AuInGeSe4 [I-4]; DFT-PBEsol; formation energy: -0.27 eV per atom
Ti4CoPd [P4/mmm]; DFT-PBEsol; formation energy: -0.38 eV per atom
PtP2O2 [R-3m]; vdW-DF-cx; formation energy: -0.16 eV per atom
Cs2ThBr6 [Fm-3m]; hybrid DFT (HSE06); formation energy: -2.07 eV per atom
Zr3TaSe8 [P-3m1]; hybrid DFT (HSE06) (remark: doubtful: it includes the strain energy of another functional's geometry); formation energy: -1.36 eV per atom
Mo2Co [I4/mcm]; hybrid DFT (HSE06); formation energy: 0.35 eV per atom
HfNbSi4C6 [Cm]; MACE-MPA-0 (machine-learned potential); formation energy: 0.01 eV per atom
C10H7P3 [P-1]; r2SCAN+D3(BJ); formation energy: 0.15 eV per atom